Computed values

At the DFT-HSE06 level, NbP2Ta (space group No. 5) shows a calculated E_gap (HOMO-LUMO) of 0.031 eV. At the DFT-HSE06 level, Co_Re in ReSTe (space group No. 119) (on 1 of 8 sublattice sites) (remark: doubtful: the moment doesn't fit the electron count, so bands are partly filled on this k-mesh) shows a calculated E_gap (HOMO-LUMO) of 0.000 eV, a cell spin magnetic moment of 1 Bohr magnetons and a maximum atom-resolved spin moment of 1.845 Bohr magnetons. At the DFT-r2SCAN level, neutral P_N in AlGaNP (space group No. 156) (supercell size: 36 atoms) shows a calculated E_gap (HOMO-LUMO) of 0.000 eV. At the r2SCAN+D3(BJ)-ATM level, AlO6Sc2V (space group No. 146) shows a calculated E_gap (HOMO-LUMO) of 0.819 eV. According to DFT-PBEsol, a neutral Sb-on-P antisite (site 6 of 6) in In6AlP6Sb (space group R3m) (42-atom cell) (remark: doubtful: it relaxed to a cell whose proportions differ from the given one's by over 8%) has a calculated E_gap (HOMO-LUMO) of 0.000 eV. According to DFT-r2SCAN, As4Ga3In4Sb3 (space group No. 8) has a calculated E_gap (HOMO-LUMO) of 0.000 eV. According to HLE16, neutral Vac_P (next to 4 Ga) in AlGa3P2Sb2 (space group No. 38) (supercell size: 32 atoms) has a calculated E_gap (HOMO-LUMO) of 0.000 eV. According to HISS, neutral Nb_Ag (site 2 of 3) in Ag6NbS8Ta (space group No. 115) (supercell size: 32 atoms) has a calculated E_gap (HOMO-LUMO) of 1.611 eV. According to PBEsol+D3(BJ), Ge2SSe7Sn2 (space group No. 156) has a calculated E_gap (HOMO-LUMO) of 0.000 eV. According to DFT-r2SCAN, La_Sr in MgSiSr (space group No. 62) (on 1 of 16 sublattice sites) has a calculated E_gap (HOMO-LUMO) of 0.000 eV. At the DFT-HSE06 level, neutral Cu_i in Ge6SSe4Te (space group No. 1) (supercell size: 24 atoms) shows a calculated E_gap (HOMO-LUMO) of 0.000 eV. According to r2SCAN+D3(BJ), neutral Te_In in AuInTe2 (space group No. 60) (supercell size: 32 atoms) has a calculated E_gap (HOMO-LUMO) of 0.000 eV and a calculated maximum gap around the Fermi energy of 0.200 eV. According to DFT-PBEsol, neutral Vac_S (site 3 of 3) in Pb7S5Se2 (space group No. 139) (supercell size: 28 atoms) has a calculated E_gap (HOMO-LUMO) of 0.000 eV. According to WC, Pt substituting for Zn in Cu2ZnGeTe4 (space group I-42m) (1 in 4) has a calculated E_gap (HOMO-LUMO) of 0.000 eV. At the DFT-HSE06 level, Ga8Al4As2BiSb9 (space group Pm) (close pair) shows a calculated E_gap (HOMO-LUMO) of 0.116 eV. According to DFT-PBEsol, Cd_In (site 4 of 5) in GaIn5P2Sb4 (space group No. 25) (on 1 of 10 sublattice sites) has a calculated E_gap (HOMO-LUMO) of 0.000 eV. According to DFT-r2SCAN, Al_Pb in BPbSc3 (space group No. 166) (on 1 of 7 sublattice sites) has a calculated E_gap (HOMO-LUMO) of 0.000 eV. At the DFT-HSE06 level, a neutral Na vacancy in NaBe4As3 (space group R-3m) (32-atom cell) shows a calculated E_gap (HOMO-LUMO) of 0.000 eV. According to HLE16, Ta_Nb (next to 1 As and 5 P) in AsNb2P (space group No. 7) (on 1 of 16 sublattice sites) (remark: doubtful: the k-points may have missed a band edge, or a crossing of bands) has a calculated E_gap (HOMO-LUMO) of 0.078 eV. At the DSH level, Se substituting for O (site 2 of 2) in AuPO4 (space group C2/c) (6.25% Se) shows a calculated E_gap (HOMO-LUMO) of 3.380 eV. According to r2SCAN+SOC, Pb_Ga (site 1 of 4) in Ga4In4PSb7 (space group No. 6) (on 1 of 8 sublattice sites) has a calculated E_gap (HOMO-LUMO) of 0.000 eV. At the DFT (LDA) level, Ge substituting for Ga in GaBP2 (space group Pmc21) (1 in 8) shows a calculated E_gap (HOMO-LUMO) of 0.000 eV. At the r2SCAN+SOC level, Se substituting for Sb (site 3 of 4) in InAl5As2Sb4 (space group P3m1) (1 in 12) shows a calculated E_gap (HOMO-LUMO) of 0.000 eV. According to DFT-PBEsol, Ta_Cu in stannite-type Cu2HgSe4Sn (on 1 of 8 sublattice sites) has a calculated E_gap (HOMO-LUMO) of 0.000 eV. At the DFT-r2SCAN level, Sb_Se (next to 4 Ca and 1 Sn) in Ca2Se4Sn (space group No. 55) (on 1 of 16 sublattice sites) shows a calculated E_gap (HOMO-LUMO) of 0.000 eV. At the DFT-HSE06 level, Al2MoN4W (space group No. 156) shows a calculated E_gap (HOMO-LUMO) of 0.020 eV. According to r2SCAN+D3(BJ), a neutral S vacancy (site 2 of 5) in HfTi4S10 (space group P-3m1) (60-atom cell) has a calculated E_gap (HOMO-LUMO) of 0.000 eV. According to HSE03, AlN3Ti4 (space group No. 194) has a calculated E_gap (HOMO-LUMO) of 0.000 eV. At the DFT (LDA) level, a neutral P vacancy (site 4 of 5) in SbP5 (space group Cm) (60-atom cell) shows a calculated E_gap (HOMO-LUMO) of 0.000 eV. At the DFT-PBEsol level, Co_Al in langasite-type Al3Ca3NbO14Si2 (on 1 of 6 sublattice sites) shows a calculated E_gap (HOMO-LUMO) of 0.273 eV. According to DFT-HSE06, Pb_Al in AlCrS4Zn (space group No. 74) (on 1 of 4 sublattice sites) (remark: doubtful: the moment doesn't fit the electron count, so bands are partly filled on this k-mesh) has a calculated E_gap (HOMO-LUMO) of 0.000 eV, a cell spin magnetic moment of 11.5 Bohr magnetons and a maximum atom-resolved spin moment of 2.931 Bohr magnetons. At the optB86b-vdW level, AlAs2Ga5Sb4 (space group No. 6) shows a calculated E_gap (HOMO-LUMO) of 0.031 eV.